{"compound": "one Cs atom on a free-standing GaS monolayer missing one S atom from its upper face", "system": "at the energy maximum along the penetration reaction coordinate", "method": "r2SCAN+rVV10", "deformation energy of the sheet [eV]": 5.10}
{"compound": "one Xe atom on free-standing monolayer h-BN with a 16-atom hole (four rings, fused as in pyrene) whose 10 rim atoms each carry one H", "system": "the relaxed defect's two sides differ, and one is called the upper, at the transition state for passing through", "method": "r2SCAN+rVV10", "deformation energy of the sheet [eV]": 0.00, "net spin moment [μB]": 0.00}